DFT results

We ran HSE06 on a Fe-for-Ti substitution (FeTi) (12-fold site) in orthorhombic Ti3B4 (Immm, #71) (6.67% Fe doping) and found that its DOS within ~0.4 eV of E_F is 0.258 states/eV per atom, its DOS spin polarization near E_F is 4.59 %, its net spin magnetisation per cell is 3.212 μB and its highest spin moment of any atom is 3.342 μB.
We ran HSE06 on monoclinic Ba2PtAs2 (C2/m, #12) and found that its DOS within ~0.4 eV of E_F is 0.321 states/eV per atom.
We ran r2SCAN+rVV10 on a neutral Zn vacancy in Sc4Ni5Zn (P4/mmm) (40-atom cell) and found that its DOS within ~0.4 eV of E_F is 0.618 states/eV per atom.
When a neutral Ir vacancy (VIr) in monoclinic CaYIr2Ga (C2, #5) (periodic cell with 35 atoms) is calculated with HSE06, the DOS within ~0.4 eV of E_F is 0.397 states/eV per atom.
We ran LDA on tetragonal CuSbAs2 (I-42d, #122) and found that its DOS within ~0.4 eV of E_F is 0.226 states/eV per atom.
When PtPdNi2Ge4 (Pm) is calculated with HSE12s, the DOS within ~0.4 eV of E_F is 0.218 states/eV per atom.
We ran r2SCAN+SOC on a Zr-for-Cr substitution (ZrCr) in AlB2-type CrB2 (1 out of 8) and found that its DOS within ~0.4 eV of E_F is 0.331 states/eV per atom, its net spin magnetisation per cell is 14.27 μB, its highest spin moment of any atom is 2.251 μB and its maximum absolute m_orb over all atomic sites is 0.012 μB.
We ran HISS on neutral Ga on the Rh site (GaRh) (site 3 of 3) in monoclinic Y6Rh5Ga (C2/m, #12) (periodic cell with 24 atoms) and found that its DOS within ~0.4 eV of E_F is 0.409 states/eV per atom.
When a neutral Ru vacancy (VRu) (4-fold site) in hexagonal ZrRu6P4 (P-6m2, #187) (periodic cell with 33 atoms) is calculated with HSE12, the DOS within ~0.4 eV of E_F is 0.268 states/eV per atom.
We ran HSE06 on neutral Ni on the Fe site (NiFe) in trigonal Fe2Ni7 (P-31m, #162) (periodic cell with 27 atoms) and found that its DOS within ~0.4 eV of E_F is 0.315 states/eV per atom, its DOS spin polarization near E_F is -51.63 %, its net spin magnetisation per cell is 34.53 μB and its highest spin moment of any atom is 3.362 μB.
When a neutral Rb interstitial in Rb2PdAgF6 (I4/mmm) (30-atom cell) is calculated with HSE06, the DOS within ~0.4 eV of E_F is 0.096 states/eV per atom.
When a neutral Ge vacancy (6-fold site) in LaRuGe3 (I4mm) (25-atom cell) is calculated with PBEsol, the DOS within ~0.4 eV of E_F is 0.480 states/eV per atom.
We ran PBEsol on a neutral Hf vacancy (VHf) in orthorhombic HfTi3C2N2 (Pmmm, #47) (periodic cell with 32 atoms) and found that its DOS within ~0.4 eV of E_F is 0.278 states/eV per atom.
We ran WC on a neutral In vacancy (VIn) (next to 2 Sb and 4 Se) in tetragonal In4SbSe3 (I4/mmm, #139) (periodic cell with 32 atoms) and found that its DOS within ~0.4 eV of E_F is 0.307 states/eV per atom.
When trigonal Pd6Sb2P (P31m, #157) is calculated with AM05, the DOS within ~0.4 eV of E_F is 0.533 states/eV per atom.
We ran PBEsol on rhombohedral Pt3Ni5 (R3m, #160) and found that its DOS within ~0.4 eV of E_F is 1.480 states/eV per atom, its DOS spin polarization near E_F is -54.92 % and its highest spin moment of any atom is 0.798 μB.